Calculated properties

At the r2SCAN level, Ca<sub>2</sub>BiMnO<sub>6</sub> (space group Cmc2<sub>1</sub>, #36) shows a largest site-resolved magnetic moment of 1.47 μB, a spontaneous magnetization of 0.16 T and an energy change from FM to the most stable non-FM ordering of 1 meV per magnetic atom.